First-principles data

According to r2SCAN, an O atom (bonded to 2 Ga and 2 Zn; 2.29 Å from the defect) at an O vacancy (charge +2; the missing O was bonded to 2 Ga and 2 Zn; nearest metals Ga at 2.1 Å, Zn at 2.2 Å, Zn at 2.4 Å, Ga at 2.4 Å and Zn at 3.2 Å) in amorphous In-Ga-Zn-O (In:Ga:Zn = 2:1:3) (remark: such values missed their lab check; a learned potential made the glass) has a ¹⁷O C_Q of -3.32 MHz and an EFG tensor asymmetry of 0.39. At the r2SCAN+rVV10 level, ClF3 on aminated monoclinic-phase HfO2(001), 3.8 μ₂-NH2 and 3.8 μ₂-OH per nm² (0.95 intact molecules per nm²) (remark: the surface is metastable, as it has a lower form; at best metastable, as a reacted form is lower in r2SCAN+rVV10) shows a min. d(F–Hf), adsorbate F to surface Hf of 2.27 Å, a N-H(surf)···F hydrogen bond length (shortest, H···F) of 2.17 Å and a largest change in Cl-F bond length on adsorption of 0.201 Å. According to r2SCAN, a free-standing 1.95 nm thick (100) film of TiSi (Pnma) (24 atomic layers, both faces Ti-terminated and cut 0.86 Å above the next Si layer, 300 K, current along [010], by projection on atomic spheres) (remark: very sensitive to the Fermi level) has a layer-resolved ballistic conductance fraction (layer 7 from the top, Si plane) of 0.4 %, a layer-resolved ballistic conductance fraction (layer 8 from the top, Ti plane) of 6.9 %, a layer-resolved ballistic conductance fraction (layer 9 from the top, Ti plane) of 6.6 %, a layer-resolved ballistic conductance fraction (layer 10 from the top, Si plane) of 0.4 %, a layer-resolved ballistic conductance fraction (layer 11 from the top, Si plane) of 0.5 % and a layer-resolved ballistic conductance fraction (layer 12 from the top, Ti plane) of 6.5 %. At the rev-vdW-DF2 level, H2/Si-terminated Mo3Si(110) with an H precoverage of 17.7 nm⁻² (1.35 nm² surface supercell) (remark: an adsorbed state may be short-lived; the search may have missed a lower arrangement of the layer) shows a Bader net charge Q_ads of -0.06 e, a work function shift upon adsorption of -0.12 eV and a highest harmonic vibrational frequency of the adsorbate of 2862 cm^-1.